* tellurium trioxide (R32): derived from HSE06 and from an estimate of the branch point (r2SCAN+rVV10) shifted charge neutrality level (CNL) relative to the CBM 1.170 eV
* Cd5OS4 (P-4m2): derived from HSE06 and from an estimate of the branch point (r2SCAN+rVV10) shifted charge neutrality level (CNL) relative to the CBM 0.57 eV